crystal & space group & case & theory & remark & result \\
\hline
hexagonal InNi₆Ta & P-6m2 & - & r2SCAN+rVV10 & - & average DOS within approximately ±0.2 eV of the Fermi level 0.410 states/eV per atom \\
orthorhombic Al₂Rh & Pmmm & same cell size and shape as Al₂Cu & HSE12s & doubtful: it relaxed to a cell whose proportions differ from the given one's by over 8% & average DOS within approximately ±0.2 eV of the Fermi level 0.252 states/eV per atom \\
tetragonal AgV & P4/nmm & same cell size and shape as TiAg & PBEsol+SOC & - & average DOS within approximately ±0.2 eV of the Fermi level 1.129 states/eV per atom; highest spin moment of any atom 0.837 μ_B; maximum on-site orbital magnetic moment (absolute value) 0.029 μ_B \\
tetragonal C₂CrMoTaV & P4mm & +2% axial strain in the [110] direction & PBEsol & - & average DOS within approximately ±0.2 eV of the Fermi level 0.520 states/eV per atom; energy relative to the unstrained structure 7.828 meV atom⁻¹; uniaxial stress σ (positive in tension) 11.01 GPa \\
tetragonal Ag₂BaGaGe & I-4m2 & - & HSE06 & - & average DOS within approximately ±0.2 eV of the Fermi level 0.431 states/eV per atom \\
orthorhombic PtV₅ & Cmmm & same cell size and shape as V₅Ni & r2SCAN+rVV10 & - & average DOS within approximately ±0.2 eV of the Fermi level 0.751 states/eV per atom \\
hexagonal ordered W₀.₆Mo₀.₄C & P-6m2 & - & r2SCAN-L & - & average DOS within approximately ±0.2 eV of the Fermi level 0.173 states/eV per atom \\
trigonal As₂CaLi₂ & P-3m1 & - & PBEsol & - & average DOS within approximately ±0.2 eV of the Fermi level 0.548 states/eV per atom; Drude ħω_p (rms average over x, y and z) 4.417 eV; intraband plasma frequency ω_p (E ∥ ab) 5.343 eV; c-axis Drude plasma frequency 1.200 eV; product of resistivity and electron mean free path, averaged over directions 14.33 10⁻¹⁶ Ω m²; ρλ perpendicular to the c-axis 9.861 10⁻¹⁶ Ω m² \\
rhombohedral Ga₂Se₂Te & R-3m & (0001) in-plane biaxial strain of -0.5% & r2SCAN+rVV10 & - & average DOS within approximately ±0.2 eV of the Fermi level 0.250 states/eV per atom; energy relative to the unstrained structure 0.508 meV atom⁻¹; mean biaxial stress (tension positive) -0.740 GPa \\
tetragonal In₄Ni₂Y & I4/mmm & - & WC & - & average DOS within approximately ±0.2 eV of the Fermi level 0.645 states/eV per atom \\
tetragonal Al₄W₃ & I4/mmm & same cell size and shape as W₃Si₄ & TM & - & average DOS within approximately ±0.2 eV of the Fermi level 0.658 states/eV per atom \\
monoclinic S₂Se₄W₂Zr & C2 & - & HSE06 & - & average DOS within approximately ±0.2 eV of the Fermi level 0.539 states/eV per atom \\
tetragonal As₂BaCoRh & I-4m2 & - & HSE06 & - & average DOS within approximately ±0.2 eV of the Fermi level 0.390 states/eV per atom; arithmetic mean of the Voigt and Reuss shear moduli 52.84 GPa; Young's modulus E in the Hill approximation 131.7 GPa; single-crystal elastic constant C11 173.9 GPa; single-crystal elastic constant C12 56.58 GPa; single-crystal elastic constant C13 56.92 GPa \\
tetragonal ordered HgS₀.₅Se₀.₅ & I4₁/amd & at p = 2 GPa & PBEsol+D3(BJ) & - & average DOS within approximately ±0.2 eV of the Fermi level 0.485 states/eV per atom \\
orthorhombic B₄VZr₂ & Immm & same cell size and shape as Ta₂VB₄ & SCAN & - & average DOS within approximately ±0.2 eV of the Fermi level 0.353 states/eV per atom \\
tetragonal Al₆RhTi & P4/mmm & - & r2SCAN & - & average DOS within approximately ±0.2 eV of the Fermi level 0.264 states/eV per atom \\